Simulation summary

With r2SCAN+rVV10 with HSE06 band edges, we obtain for a Te monovacancy in chalcopyrite copper gallium ditelluride (remark: further charges may be stable) a number of unpaired electrons (q = +2) of 0.00, a number of unpaired electrons (q = 0) of 0.00, a number of unpaired electrons (q = -1) of 1 and a number of unpaired electrons (q = -2) of 0.00.

With r2SCAN+rVV10 with HSE06 band edges, we obtain for Ta on the W site in WO(P$_2$O$_7$) (C2/m, No. 12) a number of unpaired electrons (q = +1) of 0.00, a number of unpaired electrons (q = 0) of 1 and a number of unpaired electrons (q = -1) of 0.00.